Simulation summary

With r2SCAN, we obtain for Pd2PtZn5 in I4/mmm a shortest Pd–Zn bond length of 2.63 Å, a shortest Pt–Zn bond length of 2.70 Å and a closest Zn–Zn contact distance of 2.70 Å.
With r2SCAN, we obtain for K2Pd(CN)4 in P21/c a shortest C–N bond length of 1.16 Å, a shortest Pd–C bond length of 1.98 Å and a shortest K–N bond length of 2.80 Å.
With r2SCAN, we obtain for Sr5Au6 in Cmmm a closest Au–Au contact distance of 2.73 Å and a shortest Sr–Au bond length of 3.17 Å.
With r²SCAN+rVV10, we obtain for Tl3In2Br6 in C2/m a shortest In–Br bond length of 2.84 Å and a shortest Tl–Br bond length of 3.12 Å.
With r2SCAN, we obtain for Nb4CP2 in P-62m a shortest Nb–C bond length of 2.17 Å and a shortest Nb–P bond length of 2.52 Å.
With r2SCAN, we obtain for VCrRu in P3m1 a shortest Cr–Ru bond length of 2.54 Å, a shortest V–Ru bond length of 2.54 Å and a shortest V–Cr bond length of 2.56 Å.
Calculations on HfZrCo2Ir2Zn2 in P-4m2 with r2SCAN yield a shortest Co–Zn bond length of 2.67 Å, a shortest Hf–Co bond length of 2.67 Å, a shortest Hf–Ir bond length of 2.67 Å, a shortest Ir–Zn bond length of 2.67 Å and a shortest Zr–Co bond length of 2.69 Å.
Calculations on TaNbFe2 in P4/mmm with r2SCAN yield a shortest Ta–Fe bond length of 2.65 Å and a shortest Nb–Fe bond length of 2.67 Å.
Calculations on Ca2AgGa12 in P4/nbm with r2SCAN yield a closest Ga–Ga contact distance of 2.45 Å, a shortest Ag–Ga bond length of 2.61 Å and a shortest Ca–Ga bond length of 3.25 Å.
Calculations on RhPtBi2 in P-3m1 with r2SCAN yield a shortest Rh–Bi bond length of 2.80 Å and a shortest Rh–Pt bond length of 2.81 Å.
Calculations on CaNpO4 in C2/m with r²SCAN+U yield a shortest Np–O bond length of 1.94 Å and a shortest Ca–O bond length of 2.38 Å.
With r2SCAN, we obtain for Sr2Pd3AuGa4 in P-4m2 a shortest Pd–Ga bond length of 2.53 Å, a shortest Au–Ga bond length of 2.58 Å and a shortest Sr–Pd bond length of 3.36 Å.